Simulation summary

Compound & Symmetry & Theory & Calculated band gap [eV] \\
\hline
Bi2O2Se & I4/mmm & DD-RSH-CAM & 1.1 \\